Calculated properties

1. Pca2₁ ZrO₂ with 6.25% Nd on cation sites, compensated by vacancies on 1.56% of O sites, (111) film, ε_xx = ε_yy = +2%, single SQS cell (Zr₃₀Nd₂O₆₃): HSE06 on r²SCAN+rVV10 geometries (remark: not checked against measurements; 4f levels left out) calculated E_g (counting any defect levels) 4.9 eV
2. Ti₃SiC₂ (P6₃/mmc), Pdᵢ center: optB86b-vdW on r²SCAN geometries (remark: not checked against measurements) heat of solution of Pd from bulk palladium 0.62 eV
3. wurtzite AlN (P63mc), B on Al's site next to Ca on Al's site, charge 0, spin 1/2, about Cs symmetry, nucleus: N with 4 Al at 1.87 to 1.89 Å, 2.9 Å from the atom with the most spin, mean of 2 alike: DD-PBE0 on HSE06 geometries ¹⁴N isotropic hyperfine coupling constant 3.63 MHz, dipolar hyperfine coupling T of ¹⁴N (A∥ = A_iso + 2T) 2.48 MHz, e²Qq/h (¹⁴N) -0.26 MHz, site spin magnetisation (Voronoi-cell integration) 0.042 electrons
4. Si-O scission of Si(CF₃)(OH)₂-OSiH₃ by H2O in pure water, modelling a low-k film or a silane-derived monolayer, extra explicit H2O: 3, medium: pure water, mechanism: associative: ωB97M-V/SMD//B3LYP-D4 (remark: this method missed its lab check) relative Gibbs energy of the post-reaction complex (25 °C, separated reactants as zero) 19.0 kJ mol⁻¹
5. amorphous In-Ga-Zn oxide (In:Ga:Zn = 3:2:1), O atom (neighbours In at 2.04 Å (which has 5 O), In at 2.07 Å (4 O), In at 2.25 Å (4 O); 3.54 Å from the defect) at an O vacancy (charge 0; the missing O was bonded to 2 In and 1 Ga; nearest metals In at 1.8 Å, In at 2.3 Å, Ga at 2.6 Å, Ga at 3.0 Å and Ga at 3.3 Å): r²SCAN with half a core hole (remark: such values missed their lab check; a learned potential made the glass; it may ionize in a larger cell) E_onset(with defect) − E_onset(without defect) for the same atom's O K-edge absorption -1.06 eV, shift in the center of gravity of the O K-edge absorption relative to the same atom without the defect -0.16 eV
6. SiH₂N(CH₃)₂–H bond-breaking step SiH₃N(CH₃)₂* → SiH₂N(CH₃)₂* + H* on Si-terminated NiSi₂(111) with 3.5 N(CH₃)₂ nm⁻² preadsorbed, in-plane cell area 1.15 nm²: optB88-vdW//rev-vdW-DF2 (remark: the same calculation in rev-vdW-DF2 missed its lab check on clean surfaces' barriers) transition-state energy relative to the adsorbed reactant 0.90 eV, saddle-point energy with respect to the gaseous reactant 0.26 eV
7. amorphous TiO2, reaction Ti-O + CH3OH → Ti-OCH3 + H-O of one molecule with one Ti-O bond, at one 2.08 Å bond picked for a low transition state, with the attacked Ti bonded to 5 O, and the leaving O to 2 Ti at an angle of 143° to the bond, before the molecule comes: r²SCAN+rVV10 (remark: a learned potential made the glass) Bader atomic charge Q of the attacked titanium centre 2.32 e, QTAIM charge of the leaving O atom -1.04 e
8. ZrSiO4 (I41/amd), Y on Zr's site next to interstitial H, charge 0, C1 symmetry, atom: the defect's H, with 1 O as neighbours: r²SCAN (remark: the structure may be metastable in r2SCAN) Einstein wavenumber ν̃_E in the stiffest direction with the remaining atoms held fixed 3128 cm-1, Einstein wavenumber along the intermediate principal axis (all other atoms fixed) 1211 cm-1, lowest vibrational wavenumber from the single-atom partial Hessian (all other atoms frozen) 736 cm-1
9. CoSi2 (Fm-3m), randomly placed Al atoms on Si sites, 5.8 per 100 lattice sites, or 9% of the Si sites: GGA-PBEsol calculated density 5.03 g/cm³, ΔV/V_0 vs. the defect-free crystal with equal site count (uncertainty ≥ 0.5 percentage points) 1.2 %
10. surface reaction AlH(CH₃)₂(ads) → Al(CH₃)₂(ads) + H(ads) on Al/Ir-terminated IrAl(110) initially covered with 9.8 F adatoms per nm², in-plane cell area 1.02 nm²: rev-vdW-DF2 (remark: this method missed its lab check on clean surfaces' barriers; the layer has a lower arrangement that the search missed; the saddle has no imaginary mode on a rigid slab; the surface itself rearranges; the layer rearranges into a higher form than its reference, and a lower one may exist; the search may have missed a lower arrangement of the layer; may include a further rebuilding of the surface; the clean surface was searched harder than the layer; the clean surface's value is doubtful; it binds differently on the clean surface) E_TS(covered) − E_TS(clean), both relative to the gas phase -1.22 eV
11. zinc-blende CdTe (F-43m), Au on Cd's site, net spin 1 μB at charge 0 and 0 μB at charge -1: DD-r²SCAN (remark: from an extrapolated curve; such barriers missed their lab check, and real ones can be far lower) hole capture barrier E_b (classical, CCD, initial charge state q = -1) 0.27 eV
12. gas-phase reaction Mo(cyclo[CH2CHCHCHCHCHCH])(CO)2 + Si(OH)(CH3)(OSiH3)2 → MoH(cyclo[CH2CHCHCHCHCHCH])(OSi(CH3)(OSiH3)2)(CO)2, second reactant: a molecular model of a silanol beside a methyl; surface modeled: a low-k organosilicate: r²SCAN-D4//ωB97X-D3(BJ) (remark: not checked against measurements; the path may end in a higher isomer of the product) Δ_rH(298 K) -78.0 kJ mol⁻¹